Computed values

| compound | symmetry | method | result |
|---|---|---|---|
| Cr(110) deposited on HfSiO₄(101) | - | r2SCAN+rVV10 | interfacial distance 2.00 Å |
| SrAl₂S₄ | Cccm | TASK | computed energy difference ΔE_g between the smallest direct and fundamental band gaps in TASK 0.01 eV |
| Ge(110) grown on InGaO₃(112̄0) | - | r2SCAN+rVV10 | ideal work of separation (W_sep) 1.46 J/m²; shortest interatomic distance across the interface 1.84 Å; interfacial dipole 0.814 eV |
| I4/mmm Ba2ZnN2(001) on Fm-3m MgO(100), fit 2 | - | r2SCAN+rVV10 with HSE06 band edges | valence band offset (Ba₂ZnN₂ relative to MgO) 2.96 eV; conduction band offset (Ba₂ZnN₂ relative to MgO) -2.54 eV |